We ran r2SCAN on PbWS2 [P6_3/mmc] and found that its crystallographic density Dx is 8.09 g cm⁻³, its energy above the lowest-energy combination of other phases is 118 meV per atom, its cohesive energy Ec is 4.74 eV/atom and its Fermi-level density of states is 0.20 per eV per atom.
We ran r2SCAN on LiBiF4 [I4_1/a] and found that its ΔHf is -2.80 eV/atom.
We ran r²SCAN+rVV10 on Cs2HBr [Pmma] and found that its cell volume per atom is 33.8 Å^3/atom.
When PbBeF4 (lead tetrafluoroberyllate) [P2_1] is calculated with HSE06+D3, the ΔHf is -2.88 eV/atom.
When Nb2Mo3O14 [Cm] is calculated with r2SCAN, the total magnetic moment per atom is 0.00 μB/atom.
We ran r2SCAN on Be4In3Al5S16 [Pm] (remark: without LO-TO splitting) and found that its highest phonon wavenumber at q = 0 (without LO–TO splitting) is 622 cm^-1.
When LaRh4Te [P-6m2] is calculated with r2SCAN, the calculated band-gap energy is 0.00 eV.
We ran r²SCAN+rVV10 on MoKrI3 [P-31m] and found that its largest atomic magnetic moment is 2.28 Bohr magnetons, its saturation magnetization is 0.00 T and its magnetic energy difference ΔE = E_other − EFM (lowest-energy other order) is -10 meV per magnetic atom.
We ran r2SCAN on UMo2Ir17 [R-3m] and found that its calculated band-gap energy is 0.00 eV.
When La2Co3Si [R-3m] is calculated with r2SCAN, the crystallographic density Dx is 8.06 g cm⁻³, the energy above the lowest-energy combination of other phases is 219 meV per atom, the cohesive energy Ec is 4.57 eV/atom and the Fermi-level density of states is 0.56 per eV per atom.
We ran r²SCAN+U on K3VF6 [R-3m] (remark: the magnetic order is undecided) and found that its total magnetic moment per atom is 0.20 μB/atom.
We ran r²SCAN+rVV10 on tetragonal copper manganese arsenide and found that its crystallographic density Dx is 7.22 g cm⁻³, its energy above the lowest-energy combination of other phases is 54 meV per atom, its cohesive energy Ec is 3.80 eV/atom and its Fermi-level density of states is 0.15 per eV per atom.
We ran optB86b-vdW on Cs2PdBr4 (cesium tetrabromopalladate) [P4/mmm] and found that its cell volume per atom is 40.5 Å^3/atom.
We ran r2SCAN on Rb2Na3(N3)5 [P-1] and found that its cell volume per atom is 16.4 Å^3/atom.
We ran r²SCAN+rVV10 on NaRuBrF5 [P-1] and found that its cell volume per atom is 16.3 Å^3/atom.
When NaMnO2 (sodium manganese(III) oxide) [Pmmn] is calculated with r²SCAN+U, the crystallographic density Dx is 4.23 g cm⁻³ and the energy above the lowest-energy combination of other phases is -68 meV per atom. Experiment gives NaMnO2 (Pmmn) a density of 4.2 g/cm³ (β).